Simulation summary

Formula	System	Method	Remark	Result
B-doped layered hexagonal AlN (2.08% of cation sites, layers held flat)	0 GPa, Al₄₇BN₄₈ quasirandom supercell, single configuration	r2SCAN+rVV10	-	cell volume per cation 19.26 Å3; c/a axial ratio 1.273
polar o-HfO₂ with 3.12% of the cations replaced by Sr and 1.56% of the O sites left vacant as compensation	uniform switching with polar-spacer interchange, (111) film, ε_biax = -1%, one quasirandom Hf₃₁SrO₆₃ cell	r2SCAN+rVV10	-	volume per cation at the transition state 33.34 Å3; calculated bandgap (at the transition state) 4.4 eV
wurtzite GaN with Sc on 41.7% of the cation sites, with the dopants confined to every second basal plane	stress-free, Ga28Sc20N48 cell	r2SCAN+rVV10	-	cell volume per cation 25.08 Å3; c/a axial ratio 1.574; mean internal coordinate u 0.3862
La-doped zinc-blende AlN (8.33% of cations replaced)	0 GPa, Al₄₄La₄N₄₈ quasirandom supercell, single configuration	r2SCAN+rVV10	-	cell volume per cation 22.21 Å3
B-substituted wurtzite GaN (25% cation-site substitution)	zero stress, one Ga₃₆B₁₂N₄₈ SQS supercell, best unconstrained minimum-energy path found for switching 48 f.u.	r2SCAN+rVV10	-	volume per cation at the transition state 20.41 Å3; ratio of lattice constants c/a at the transition state 1.693; calculated bandgap (at the transition state) 2.9 eV
tetragonal (P42/nmc) Hf0.75Zr0.25O2 with La on 12.5% of the cation sites and compensating vacancies on 3.12% of the O sites	stress-free, one quasi-random Hf21Zr7La4O62 cell	r2SCAN+rVV10	the tetragonal cell is distorted, and is tetragonal only on average; nearer to cubic than to tetragonal	cell volume per cation 34.31 Å3
Lu-substituted wurtzite GaN (16.7% cation-site substitution)	zero stress, one Ga₄₀Lu₈N₄₈ SQS supercell, best unconstrained minimum-energy path found for switching 48 f.u.	r2SCAN+rVV10	-	volume per cation at the transition state 24.63 Å3; ratio of lattice constants c/a at the transition state 1.606; calculated bandgap (at the transition state) 2.1 eV
non-polar orthorhombic HfO₂ (space group Pbcn) co-doped with 12.5 cat.% Al and 12.5 cat.% Nb	0 GPa, Hf₂₄Al₄Nb₄O₆₄ quasirandom supercell, single configuration	r2SCAN+rVV10	-	cell volume per cation 34.89 Å3